DFT-r2SCAN gives the (101) surface of CuSO4 (P-42c) (3.9 Å film) a net magnetization of 0.17 μB per atom.